Simulation summary

With r2SCAN meta-GGA, we obtain for an O atom (bonded to 2 In and 1 Zn; 2.97 Å from the defect) at an O vacancy (charge 0; the missing O was bonded to 1 In, 1 Ga and 1 Zn; nearest metals Ga at 1.5 Å, Zn at 1.6 Å, In at 2.1 Å, In at 3.2 Å and In at 3.4 Å) in amorphous 4:2:3 indium-gallium-zinc oxide (remark: not checked against measurements; a learned potential made the glass; with the core hole its sign may differ) an initial-state O 1s binding energy relative to the average for oxygen in the defect-free film of 0.28 eV and an O 1s BE shift (initial state only, same atom, defective minus pristine) of 0.20 eV. With transition-state theory on rev-vdW-DF2//r2SCAN+rVV10, we obtain for the reaction Si2H6(g) + H* → Si2H5* + H2(g) (exchange with a surface group; the molecule's Si atom gives one of its own H atoms to the leaving group, and takes the surface's) at a surface Si atom that is rebonded to a step on hydrogen-terminated Si(001)-2×1 surface with SB steps in the rebonded configuration (4.73 nm² surface cell) (remark: not checked against measurements) a log10(rate/s⁻¹) per free site from the gas at 1 Torr, 400 °C of -9.0, a log10(rate/s⁻¹) per free site from the gas at 1 Torr, 600 °C of -6.0, a log10(rate/s⁻¹) per free site from the gas at 1 Torr, 800 °C of -4.1, a log10(rate/s⁻¹) per free site from the gas at 1 Torr, 1000 °C of -2.7, a log10 of the rate coefficient in s⁻¹ for crossing the barrier out of the adsorbed state at 400 °C of -1.1 and a log10 of the rate coefficient in s⁻¹ for crossing the barrier out of the adsorbed state at 600 °C of 2.3. With one-shot HSE06 on r2SCAN+rVV10 orbitals and geometries, we obtain for a free-standing rock-salt (Fm-3m) AlN(110) slab with 16 cation layers (before adsorption) (remark: not checked against measurements; the k-mesh can miss a band edge) a mean electron affinity χ of the two faces, referenced to the bulk conduction band minimum of 0.13 eV. Calculations on the recoil ejection of O from the surface of α-cristobalite SiO2(101) with 4.9 single silanols per nm² (oxygen at a depth of 1.50 Å from the slab's highest atom, attached through 2 O–Si bonds, recoiling perpendicularly outward, 0 K, 1.63 nm² cell) with PBEsol on r2SCAN geometries (remark: not checked against measurements) yield an energy required to fully detach neutral O without re-optimisation of any atomic positions of 9.72 eV. Calculations on H2 adsorbed on a full inhibitor layer of bis(dimethylamino)dimethylsilane (bound by SiMe2(NMe2)2 + H* → SiC4H12N* + C2H7N; 1.7 per nm²) on a-HfO₂ with a surface OH coverage of 6.7 per nm² (1.19 nm² supercell) with ωB97M-V//r2SCAN+rVV10 (remark: r2SCAN+rVV10 missed its lab check on layers' densities and losses; one patch of a glass that a learned potential made) yield a molecular adsorption energy (negative if bound) of -0.07 eV. Calculations on the reaction Zn* + F* + CF3COOH(g) → Zn(CF3COO)* + HF(g) at a top Zn atom (originally bonded to 4 F and 1 O) on surface-fluorinated wurtzite ZnO(10-10), θ(F) = 11.9 nm⁻² (1.34 nm² surface cell) with ωB97M-V//r2SCAN+rVV10 (remark: not checked against measurements; the surface is metastable, as it has a lower form) yield a ΔE_uptake of the ligand of -0.30 eV. Calculations on an O atom (bonded to 2 In, 1 Ga and 1 Zn; 3.19 Å from the defect) at interstitial H (charge -1; as a hydroxyl; nearest metals In at 2.3 Å, Ga at 2.5 Å, In at 2.5 Å, Ga at 2.8 Å and Zn at 3.0 Å) in a-InGaZnO₄ (cooling rate 3 K/ps) with r2SCAN meta-GGA (remark: such values missed their lab check; a learned potential made the glass; metals trap two of the electrons, and in HSE06 such forms are almost never as stable as charge +1) yield a NQCC C_Q for ¹⁷O of -2.02 MHz and a quadrupolar asymmetry of 0.82. Calculations on the Ru + Pd system (two neutral atoms in free space) (collision: head-on, energy: CM frame, electronic state: lowest found) with scalar-relativistic Hartree-Fock (remark: not checked against measurements) yield a minimum interatomic separation R_min in a collision at 1000 eV of 0.694 Å and a minimum interatomic separation R_min in a collision at 3000 eV of 0.4949 Å.